Simulation summary

| crystal | space group | method | net spin moment [μB/atom] |
|---|---|---|---|
| Sr₅Si₂N₆ | P2₁2₁2₁, No. 19 | r2SCAN | 0.00 |